Simulation summary

scalar-relativistic MP2 predicts that the isolated neutral Y–Nb diatomic system (collision treated classically, repulsive wall only, lowest state found, as a function of relative translational energy) (remark: not checked against measurements; less sure, as one determinant describes the pair poorly; far from CCSD(T), as second order isn't enough) has a momentum-transfer cross section (at 100 eV) of 4.75 Å², a momentum-transfer cross section (at 300 eV) of 3.07 Å², a momentum-transfer cross section (at 1000 eV) of 1.68 Å² and a momentum-transfer cross section (at 3000 eV) of 0.868 Å².

scalar-relativistic LDA gives the isolated neutral K–Kr diatomic system (collision treated classically, repulsive wall only, lowest state found, as a function of relative translational energy) (remark: not checked against measurements) a momentum-transfer cross section (at 100 eV) of 4.44 Å², a momentum-transfer cross section (at 300 eV) of 2.51 Å², a momentum-transfer cross section (at 1000 eV) of 1.19 Å² and a momentum-transfer cross section (at 3000 eV) of 0.574 Å².

scalar-relativistic MP2 predicts that the isolated neutral Fe–Ba diatomic system (collision treated classically, repulsive wall only, lowest state found, as a function of relative translational energy) (remark: not checked against measurements; less sure, as one determinant describes the pair poorly; far from CCSD(T), as second order isn't enough) has a momentum-transfer cross section (at 100 eV) of 4.15 Å², a momentum-transfer cross section (at 300 eV) of 2.72 Å², a momentum-transfer cross section (at 1000 eV) of 1.52 Å² and a momentum-transfer cross section (at 3000 eV) of 0.807 Å².

scalar-relativistic MP2 gives the isolated neutral Y–Ta diatomic system (collision treated classically, repulsive wall only, lowest state found, as a function of relative translational energy) (remark: not checked against measurements; far from CCSD(T), as second order isn't enough) a momentum-transfer cross section (at 100 eV) of 4.90 Å², a momentum-transfer cross section (at 300 eV) of 3.21 Å², a momentum-transfer cross section (at 1000 eV) of 1.84 Å² and a momentum-transfer cross section (at 3000 eV) of 1.03 Å².

scalar-relativistic r2SCAN predicts that an isolated pair of neutral Y and Xe atoms (lowest electronic state found, classical scattering by the repulsive part of the potential, by centre-of-mass energy) (remark: not checked against measurements) has a momentum-transfer cross section (at 100 eV) of 6.08 Å², a momentum-transfer cross section (at 300 eV) of 3.64 Å², a momentum-transfer cross section (at 1000 eV) of 1.92 Å² and a momentum-transfer cross section (at 3000 eV) of 1.02 Å².

scalar-relativistic CCSD(T) predicts that the isolated neutral Hf–Pb diatomic system (collision treated classically, repulsive wall only, lowest state found, as a function of relative translational energy) (remark: not checked against measurements) has a momentum-transfer cross section (at 100 eV) of 5.97 Å² and a momentum-transfer cross section (at 300 eV) of 3.87 Å².

scalar-relativistic LDA predicts that the isolated neutral F–Zr diatomic system (collision treated classically, repulsive wall only, lowest state found, as a function of relative translational energy) (remark: not checked against measurements) has a momentum-transfer cross section (at 100 eV) of 2.66 Å², a momentum-transfer cross section (at 300 eV) of 1.65 Å², a momentum-transfer cross section (at 1000 eV) of 0.837 Å² and a momentum-transfer cross section (at 3000 eV) of 0.378 Å².

scalar-relativistic r2SCAN predicts that the isolated neutral As–Mo diatomic system (collision treated classically, repulsive wall only, lowest state found, as a function of relative translational energy) (remark: not checked against measurements) has a momentum-transfer cross section (at 100 eV) of 4.51 Å², a momentum-transfer cross section (at 300 eV) of 2.80 Å², a momentum-transfer cross section (at 1000 eV) of 1.49 Å² and a momentum-transfer cross section (at 3000 eV) of 0.803 Å².

scalar-relativistic r2SCAN predicts that an isolated pair of neutral Cl and Co atoms (lowest electronic state found, classical scattering by the repulsive part of the potential, by centre-of-mass energy) (remark: not checked against measurements) has a momentum-transfer cross section (at 100 eV) of 2.92 Å², a momentum-transfer cross section (at 300 eV) of 1.77 Å², a momentum-transfer cross section (at 1000 eV) of 0.934 Å² and a momentum-transfer cross section (at 3000 eV) of 0.441 Å².

scalar-relativistic r2SCAN predicts that the isolated neutral Te–Ir diatomic system (collision treated classically, repulsive wall only, lowest state found, as a function of relative translational energy) (remark: not checked against measurements) has a momentum-transfer cross section (at 100 eV) of 5.67 Å², a momentum-transfer cross section (at 300 eV) of 3.78 Å², a momentum-transfer cross section (at 1000 eV) of 2.19 Å² and a momentum-transfer cross section (at 3000 eV) of 1.23 Å².

scalar-relativistic PBE0 predicts that an isolated pair of neutral Re and Hg atoms (lowest electronic state found, classical scattering by the repulsive part of the potential, by centre-of-mass energy) (remark: not checked against measurements) has a momentum-transfer cross section (at 100 eV) of 5.79 Å², a momentum-transfer cross section (at 300 eV) of 3.79 Å², a momentum-transfer cross section (at 1000 eV) of 2.26 Å² and a momentum-transfer cross section (at 3000 eV) of 1.33 Å².

scalar-relativistic MP2 predicts that the isolated neutral F–Tc diatomic system (collision treated classically, repulsive wall only, lowest state found, as a function of relative translational energy) (remark: not checked against measurements) has a momentum-transfer cross section (at 100 eV) of 2.65 Å², a momentum-transfer cross section (at 300 eV) of 1.63 Å² and a momentum-transfer cross section (at 1000 eV) of 0.855 Å².

scalar-relativistic PBE0 gives the isolated neutral He–Kr diatomic system (collision treated classically, repulsive wall only, lowest state found, as a function of relative translational energy) (remark: the same calculation in r2SCAN missed its lab check on noble gases' repulsion below 80 eV) a momentum-transfer cross section (at 100 eV) of 1.64 Å², a momentum-transfer cross section (at 300 eV) of 0.764 Å², a momentum-transfer cross section (at 1000 eV) of 0.276 Å² and a momentum-transfer cross section (at 3000 eV) of 0.0969 Å².

scalar-relativistic MP2 predicts that the isolated neutral W–Pb diatomic system (collision treated classically, repulsive wall only, lowest state found, as a function of relative translational energy) (remark: not checked against measurements; less sure, as one determinant describes the pair poorly) has a momentum-transfer cross section (at 100 eV) of 5.97 Å² and a momentum-transfer cross section (at 300 eV) of 3.91 Å².

scalar-relativistic CCSD(T) predicts that the isolated neutral As–La diatomic system (collision treated classically, repulsive wall only, lowest state found, as a function of relative translational energy) (remark: not checked against measurements) has a momentum-transfer cross section (at 100 eV) of 5.28 Å², a momentum-transfer cross section (at 300 eV) of 3.24 Å², a momentum-transfer cross section (at 1000 eV) of 1.76 Å² and a momentum-transfer cross section (at 3000 eV) of 0.924 Å².

scalar-relativistic MP2 gives the isolated neutral F–Rh diatomic system (collision treated classically, repulsive wall only, lowest state found, as a function of relative translational energy) (remark: not checked against measurements) a momentum-transfer cross section (at 100 eV) of 2.76 Å², a momentum-transfer cross section (at 300 eV) of 1.67 Å², a momentum-transfer cross section (at 1000 eV) of 0.868 Å² and a momentum-transfer cross section (at 3000 eV) of 0.404 Å².

scalar-relativistic CCSD(T) gives the isolated neutral He–Zr diatomic system (collision treated classically, repulsive wall only, lowest state found, as a function of relative translational energy) (remark: not checked against measurements) a momentum-transfer cross section (at 100 eV) of 1.64 Å², a momentum-transfer cross section (at 300 eV) of 0.814 Å², a momentum-transfer cross section (at 1000 eV) of 0.314 Å² and a momentum-transfer cross section (at 3000 eV) of 0.108 Å².

scalar-relativistic PBE0 predicts that the isolated neutral Sb–Bi diatomic system (collision treated classically, repulsive wall only, lowest state found, as a function of relative translational energy) (remark: not checked against measurements) has a momentum-transfer cross section (at 100 eV) of 6.10 Å², a momentum-transfer cross section (at 300 eV) of 4.02 Å², a momentum-transfer cross section (at 1000 eV) of 2.35 Å² and a momentum-transfer cross section (at 3000 eV) of 1.31 Å².

scalar-relativistic LDA predicts that the isolated neutral Se–Sb diatomic system (collision treated classically, repulsive wall only, lowest state found, as a function of relative translational energy) (remark: not checked against measurements) has a momentum-transfer cross section (at 100 eV) of 4.84 Å², a momentum-transfer cross section (at 300 eV) of 3.07 Å², a momentum-transfer cross section (at 1000 eV) of 1.73 Å² and a momentum-transfer cross section (at 3000 eV) of 0.901 Å².

scalar-relativistic r2SCAN gives the isolated neutral Mo–In diatomic system (collision treated classically, repulsive wall only, lowest state found, as a function of relative translational energy) (remark: not checked against measurements) a momentum-transfer cross section (at 100 eV) of 5.27 Å², a momentum-transfer cross section (at 300 eV) of 3.28 Å², a momentum-transfer cross section (at 1000 eV) of 1.85 Å² and a momentum-transfer cross section (at 3000 eV) of 1.01 Å².

scalar-relativistic CCSD(T) gives the isolated neutral Xe–Pt diatomic system (collision treated classically, repulsive wall only, lowest state found, as a function of relative translational energy) (remark: not checked against measurements) a momentum-transfer cross section (at 100 eV) of 5.79 Å², a momentum-transfer cross section (at 300 eV) of 3.89 Å², a momentum-transfer cross section (at 1000 eV) of 2.27 Å² and a momentum-transfer cross section (at 3000 eV) of 1.27 Å².

scalar-relativistic MP2 gives the isolated neutral Y–Cs diatomic system (collision treated classically, repulsive wall only, lowest state found, as a function of relative translational energy) (remark: not checked against measurements; less sure, as one determinant describes the pair poorly) a momentum-transfer cross section (at 100 eV) of 6.09 Å², a momentum-transfer cross section (at 300 eV) of 3.67 Å², a momentum-transfer cross section (at 1000 eV) of 1.93 Å² and a momentum-transfer cross section (at 3000 eV) of 1.03 Å².

scalar-relativistic MP2 predicts that the isolated neutral Be–Fe diatomic system (collision treated classically, repulsive wall only, lowest state found, as a function of relative translational energy) (remark: not checked against measurements; less sure, as one determinant describes the pair poorly; far from CCSD(T), as second order isn't enough) has a momentum-transfer cross section (at 100 eV) of 1.61 Å², a momentum-transfer cross section (at 300 eV) of 0.875 Å², a momentum-transfer cross section (at 1000 eV) of 0.366 Å² and a momentum-transfer cross section (at 3000 eV) of 0.145 Å².

scalar-relativistic LDA gives the isolated neutral Al–La diatomic system (collision treated classically, repulsive wall only, lowest state found, as a function of relative translational energy) (remark: not checked against measurements) a momentum-transfer cross section (at 100 eV) of 4.43 Å², a momentum-transfer cross section (at 300 eV) of 2.46 Å², a momentum-transfer cross section (at 1000 eV) of 1.22 Å² and a momentum-transfer cross section (at 3000 eV) of 0.579 Å².

scalar-relativistic PBE0 gives the isolated neutral Rh–Pd diatomic system (collision treated classically, repulsive wall only, lowest state found, as a function of relative translational energy) (remark: not checked against measurements) a momentum-transfer cross section (at 100 eV) of 4.74 Å², a momentum-transfer cross section (at 300 eV) of 3.09 Å², a momentum-transfer cross section (at 1000 eV) of 1.81 Å² and a momentum-transfer cross section (at 3000 eV) of 1.00 Å².

scalar-relativistic r2SCAN gives an isolated pair of neutral Ne and Cd atoms (lowest electronic state found, classical scattering by the repulsive part of the potential, by centre-of-mass energy) (remark: not checked against measurements) a momentum-transfer cross section (at 100 eV) of 3.44 Å², a momentum-transfer cross section (at 300 eV) of 1.99 Å², a momentum-transfer cross section (at 1000 eV) of 0.978 Å² and a momentum-transfer cross section (at 3000 eV) of 0.459 Å².

scalar-relativistic CCSD(T) gives the isolated neutral He–Cl diatomic system (collision treated classically, repulsive wall only, lowest state found, as a function of relative translational energy) (remark: not checked against measurements) a momentum-transfer cross section (at 100 eV) of 1.12 Å², a momentum-transfer cross section (at 300 eV) of 0.536 Å², a momentum-transfer cross section (at 1000 eV) of 0.178 Å² and a momentum-transfer cross section (at 3000 eV) of 0.0514 Å².

scalar-relativistic MP2 gives the isolated neutral Ti–Co diatomic system (collision treated classically, repulsive wall only, lowest state found, as a function of relative translational energy) (remark: not checked against measurements; less sure, as one determinant describes the pair poorly; far from CCSD(T), as second order isn't enough) a momentum-transfer cross section (at 100 eV) of 2.81 Å², a momentum-transfer cross section (at 300 eV) of 1.79 Å², a momentum-transfer cross section (at 1000 eV) of 0.996 Å² and a momentum-transfer cross section (at 3000 eV) of 0.509 Å².

scalar-relativistic Hartree-Fock predicts that an isolated pair of neutral I and Lu atoms (lowest electronic state found, classical scattering by the repulsive part of the potential, by centre-of-mass energy) (remark: not checked against measurements) has a momentum-transfer cross section (at 100 eV) of 6.01 Å², a momentum-transfer cross section (at 300 eV) of 3.73 Å², a momentum-transfer cross section (at 1000 eV) of 2.08 Å² and a momentum-transfer cross section (at 3000 eV) of 1.16 Å².

scalar-relativistic CCSD(T) predicts that the isolated neutral O–Re diatomic system (collision treated classically, repulsive wall only, lowest state found, as a function of relative translational energy) (remark: not checked against measurements) has a momentum-transfer cross section (at 100 eV) of 2.72 Å², a momentum-transfer cross section (at 300 eV) of 1.73 Å², a momentum-transfer cross section (at 1000 eV) of 0.922 Å² and a momentum-transfer cross section (at 3000 eV) of 0.450 Å².

scalar-relativistic CCSD(T) gives the isolated neutral Kr–Sn diatomic system (collision treated classically, repulsive wall only, lowest state found, as a function of relative translational energy) (remark: not checked against measurements) a momentum-transfer cross section (at 100 eV) of 5.26 Å², a momentum-transfer cross section (at 300 eV) of 3.22 Å², a momentum-transfer cross section (at 1000 eV) of 1.79 Å² and a momentum-transfer cross section (at 3000 eV) of 0.933 Å².

scalar-relativistic MP2 gives the isolated neutral Sn–Sb diatomic system (collision treated classically, repulsive wall only, lowest state found, as a function of relative translational energy) (remark: not checked against measurements) a momentum-transfer cross section (at 100 eV) of 5.52 Å² and a momentum-transfer cross section (at 300 eV) of 3.63 Å².